Computed values

a substitutional manganese impurity at the Σ5 (310)[001] symmetric tilt grain boundary in face-centered cubic copper (one Mn atom per 0.20 nm² of GB area, tension normal to the GB at 0 K, lateral lattice parameters fixed, 40-site bicrystal, minimum width 3.6 Å, GB spacing 12 Å, strain relative to the length of the clean bicrystal) was studied in r²SCAN, where its d(Cu–Cu) of the most-stretched pair at the stress maximum equals 2.94 Å, its largest empty-sphere radius at the maximum stress, measured to nuclear centers equals 2.2 Å and its largest shear offset between neighbouring atoms at the highest stress equals 0.1 Å.